Simulation summary

Task: estimate the r2SCAN result for half-Heusler yttrium platinum antimonide (110).
Answer: surface energy per unit area 1.24 J/m2